1. Pb<sub>6</sub>Sn<sub>2</sub>Se<sub>2</sub>AsTe<sub>5</sub> [Cm, #8], close pair: PBEsol (remark: doubtful: the cell, or its vacuum, may be too small for this result) interaction energy of the pair (negative for attraction) -0.074 eV
2. Hf<sub>2</sub>Sn<sub>2</sub>Ge<sub>4</sub>SO<sub>15</sub> [Cm, #8], close pair: mBEEF (remark: doubtful: it includes the strain energy of another functional's geometry) interaction energy of the pair (negative for attraction) -1.131 eV
3. Nb<sub>5</sub>AsTe<sub>2</sub> [Cm, #8], close pair: vdW-DF (remark: doubtful: it includes the strain energy of another functional's geometry) interaction energy of the pair (negative for attraction) -0.618 eV
4. CaPb<sub>7</sub>Se<sub>8</sub> [Fmm2, #42], close pair: PBEsol interaction energy of the pair (negative for attraction) -0.008 eV
5. Zr<sub>2</sub>Pt<sub>4</sub>S<sub>6</sub>AsSe<sub>5</sub> [Cm, #8], close pair: r2SCAN (remark: doubtful: it includes the strain energy of another functional's geometry) interaction energy of the pair (negative for attraction) -0.381 eV
6. V<sub>4</sub>O<sub>9</sub>N [P1, #1], close pair: LDA (remark: doubtful: it includes the strain energy of another functional's geometry) interaction energy of the pair (negative for attraction) -0.211 eV
7. La3NiInSbS6 [P1], close pair: r2SCAN+rVV10 (remark: not the ground state; doubtful: the reference from which the result counts may be unsound) interaction energy of the pair (negative for attraction) -2.578 eV
8. BaAl<sub>4</sub>SeS<sub>6</sub> [Pm, #6], close pair: SevenNet-0 (machine-learned potential) interaction energy of the pair (negative for attraction) 0.000 eV
9. BaNb<sub>6</sub>AgO<sub>9</sub> [I2<sub>1</sub>2<sub>1</sub>2<sub>1</sub>, #24], far pair: SevenNet-0 (machine-learned potential) interaction energy of the pair (negative for attraction) 0.189 eV
10. Ta<sub>8</sub>CaPd<sub>7</sub> [Cm, #8], middle pair: r2SCAN interaction energy of the pair (negative for attraction) -0.361 eV
11. InGa<sub>5</sub>AlSb<sub>7</sub> [P1, #1], middle pair: CAM-B3LYP+SOC (remark: doubtful: it includes the strain energy of another functional's geometry) interaction energy of the pair (negative for attraction) -0.046 eV
12. In<sub>3</sub>Ga<sub>21</sub>Te<sub>10</sub>Br<sub>2</sub>S<sub>12</sub> [P3, #143], close pair: rVV10 (remark: doubtful) interaction energy of the pair (negative for attraction) 0.342 eV
13. Ag<sub>2</sub>In<sub>9</sub>Pb [Cm, #8], close pair: HSE06 (remark: doubtful: it includes the strain energy of another functional's geometry) interaction energy of the pair (negative for attraction) -0.049 eV
14. NbGa5Se9 [P1], close pair: PBEsol interaction energy of the pair (negative for attraction) -1.594 eV
15. Ta<sub>8</sub>Nb<sub>2</sub>C<sub>7</sub>S [Cc, #9], far pair: HISS (remark: doubtful: it includes the strain energy of another functional's geometry) interaction energy of the pair (negative for attraction) -0.404 eV
16. Sc<sub>6</sub>WSi<sub>7</sub> [P-1, #2], close pair: r2SCAN interaction energy of the pair (negative for attraction) -0.188 eV
17. Zr<sub>6</sub>S<sub>3</sub>Se<sub>8</sub>Cl, nanosheet, middle pair: MACE-MPA-0 (machine-learned potential) interaction energy of the pair (negative for attraction) 0.159 eV
18. Ir<sub>4</sub>NbSn<sub>7</sub> [Amm2, #38], middle pair: revTPSS (remark: doubtful: it includes the strain energy of another functional's geometry) interaction energy of the pair (negative for attraction) 0.127 eV
19. Mg<sub>7</sub>BiTe<sub>8</sub> [P-4m2, #115], far pair: r2SCAN (remark: doubtful: the cell, or its vacuum, may be too small for this result) interaction energy of the pair (negative for attraction) -0.347 eV
20. Mg<sub>7</sub>AgSi<sub>4</sub> [P-1, #2], close pair: HSE06 (remark: doubtful: it includes the strain energy of another functional's geometry) interaction energy of the pair (negative for attraction) 0.104 eV
21. PdB<sub>11</sub>Si<sub>4</sub> [P1, #1], far pair: MACE-MPA-0 (machine-learned potential) interaction energy of the pair (negative for attraction) -0.894 eV
22. AgAu<sub>5</sub>Zn<sub>3</sub>Ga<sub>6</sub> [C2/m, #12], far pair: r2SCAN+SOC (remark: doubtful: it includes the strain energy of another functional's geometry) interaction energy of the pair (negative for attraction) -0.007 eV
23. Zr<sub>7</sub>TaAu<sub>2</sub>C<sub>4</sub>As<sub>2</sub> [Cm, #8], close pair: HSE06 (remark: doubtful: it includes the strain energy of another functional's geometry) interaction energy of the pair (negative for attraction) -0.027 eV
24. Zr<sub>2</sub>Sn<sub>4</sub>S<sub>5</sub>ClSe<sub>6</sub> [Cm, #8], far pair: r2SCAN+D3(BJ)-ATM interaction energy of the pair (negative for attraction) 0.149 eV
25. Ca6Mg3Cu10Au2Ga9 [C2], middle pair: vdW-DF2 (remark: doubtful: it includes the strain energy of another functional's geometry) interaction energy of the pair (negative for attraction) 0.035 eV
26. ZrMo<sub>3</sub>S<sub>7</sub>Cl [P1, #1], close pair: PET-OMAD-S (machine-learned potential) (remark: doubtful: it includes the strain energy of another functional's geometry) interaction energy of the pair (negative for attraction) 0.493 eV
27. Mg6La3Zn3AsP8 [P31m], close pair: r2SCAN (remark: doubtful: the cell, or its vacuum, may be too small for this result) interaction energy of the pair (negative for attraction) 0.013 eV
28. As<sub>14</sub>Be<sub>2</sub>Te<sub>19</sub> [P1, #1], far pair: HSE06+D3(BJ) (remark: doubtful: it includes the strain energy of another functional's geometry) interaction energy of the pair (negative for attraction) -2.491 eV
29. NaMg<sub>7</sub>C<sub>12</sub> [P-1, #2], far pair: LDA (remark: doubtful: it includes the strain energy of another functional's geometry) interaction energy of the pair (negative for attraction) -0.228 eV
30. W<sub>3</sub>As<sub>5</sub>Br [C2/m, #12], close pair: HSE06 (remark: doubtful: it includes the strain energy of another functional's geometry) interaction energy of the pair (negative for attraction) -1.744 eV
31. Sc<sub>4</sub>Nb<sub>6</sub>Ge<sub>5</sub>As [Amm2, #38], far pair: PET-OMAD-S (machine-learned potential) interaction energy of the pair (negative for attraction) 0.021 eV
32. Y<sub>4</sub>Ru<sub>6</sub>SiGe<sub>9</sub> [P-1, #2], close pair: HSE12s (remark: doubtful: it includes the strain energy of another functional's geometry) interaction energy of the pair (negative for attraction) -0.012 eV